We ran DFT-LDA on Ag2Mg (#71) (uniaxially strained by -1.5% along [001]) and found that its longest distance from Mg to its first shell of neighbours is 3.023 Å and its mean transverse strain is 0.572 %.
We ran DFT (PBEsol) on ordered Mg0.5Cd0.5F2 (#65) (-1.5% biaxial strain parallel to (010)) and found that its longest distance from Mg to its first shell of neighbours is 2.039 Å and its strain normal to the (010) plane is 0.644 %.
We ran r2SCAN meta-GGA on Mg2Cd2SSeTe2 (Pmm2) (+0.5% biaxial strain in the (001) plane) and found that its longest distance from Mg to its first shell of neighbours is 2.776 Å and its strain normal to the (001) plane is -0.736 %.
When CuMgPCl (#25) (P = 1.5 GPa) is calculated with DFT (PBE), the longest distance from Mg to its first shell of neighbours is 2.473 Å and the change in volume is -4.785 %.
We ran DFT (PBE) on orthorhombic MgSiN2 (Pna21) (+1% uniaxial strain along [100]) and found that its longest distance from Mg to its first shell of neighbours is 2.138 Å and its mean transverse strain is -0.253 %.
We ran DFT (PBE) on Cd5MgS3Te3 (#6) (+3.6% biaxial strain parallel to (001)) and found that its longest distance from Mg to its first shell of neighbours is 2.943 Å and its strain normal to the (001) plane is -2.684 %.
When Zn4Mg3S3Se4 (#44) (-4.5% biaxial strain parallel to (001)) is calculated with DFT (PBEsol), the longest distance from Mg to its first shell of neighbours is 2.521 Å and the strain normal to the (001) plane is 5.490 %.
When Zn2MgO3 (#12) (uniaxially strained by +1.6% along [100]) is calculated with DFT (PBEsol), the longest distance from Mg to its first shell of neighbours is 2.118 Å and the mean transverse strain is -0.449 %.
When SnMgSiGeN4 (Cm) (-1% biaxial strain in the (001) plane) is calculated with r2SCAN meta-GGA, the longest distance from Mg to its first shell of neighbours is 2.139 Å and the strain normal to the (001) plane is 0.596 %.
When CuMg2O3 (#71) is calculated with DFT (PBE), the longest distance from Mg to its first shell of neighbours is 2.122 Å.
When MgCd2SeTe2 (Cm) (+1.5% uniaxial strain along [010]) is calculated with DFT (PBEsol), the longest distance from Mg to its first shell of neighbours is 2.795 Å and the mean transverse strain is -0.530 %.
When MgCo3O4 (P2/m) (-1.2% uniaxial strain along [010]) is calculated with DFT (PBEsol), the longest distance from Mg to its first shell of neighbours is 2.080 Å and the mean transverse strain is 0.342 %.
We ran DFT (PBEsol) on Mg2CdZnO4 (C2/m) (+2% biaxial strain in the (100) plane) and found that its longest distance from Mg to its first shell of neighbours is 2.246 Å and its strain normal to the (100) plane is -1.494 %.
We ran r2SCAN meta-GGA on Mg3FeSi2O8 (Pmc21) (+0.75% uniaxial strain along [010]) and found that its longest distance from Mg to its first shell of neighbours is 2.207 Å and its mean transverse strain is -0.198 %.
When ordered Mg0.25Zn0.5Hg0.25Se (#25) is calculated with DFT (PBE), the longest distance from Mg to its first shell of neighbours is 2.587 Å.
We ran DFT (PBE) on MgCaH4 (#11) (-1.5% biaxial strain parallel to (010)) and found that its longest distance from Mg to its first shell of neighbours is 2.147 Å and its strain normal to the (010) plane is 0.908 %.
When ordered Mg0.5Hg0.5Se (#6) (-0.5% biaxial strain parallel to (001)) is calculated with DFT (PBEsol), the longest distance from Mg to its first shell of neighbours is 2.573 Å and the strain normal to the (001) plane is 0.510 %.
We ran DFT (PBE) on MgZnO2 (Pmn21) (+1.6% biaxial strain in the (001) plane) and found that its longest distance from Mg to its first shell of neighbours is 2.003 Å and its strain normal to the (001) plane is -1.661 %.
We ran r2SCAN+D3(BJ) on SnMgO2 (#74) and found that its longest distance from Mg to its first shell of neighbours is 1.989 Å.
When ZnMg5O6 (#65) (P = 12 GPa) is calculated with DFT (PBEsol), the longest distance from Mg to its first shell of neighbours is 2.076 Å and the change in volume is -6.148 %.
When CuZnMg (#74) (uniaxially strained by +2.4% along [100]) is calculated with DFT-LDA, the longest distance from Mg to its first shell of neighbours is 3.048 Å.
We ran DFT (PBE) on Zn4CdMgO6 (#8) (uniaxially strained by -2.4% along [010]) and found that its longest distance from Mg to its first shell of neighbours is 2.008 Å and its mean transverse strain is 0.810 %.
When ordered Mg1.5Cd0.5NI (#35) (uniaxially strained by +1.6% along [010]) is calculated with DFT (PBEsol), the longest distance from Mg to its first shell of neighbours is 2.054 Å and the mean transverse strain is -0.408 %.
We ran DFT (PBE) on MgCd2STe2 (Imm2) (+3% biaxial strain in the (100) plane) and found that its longest distance from Mg to its first shell of neighbours is 2.847 Å and its strain normal to the (100) plane is -2.358 %.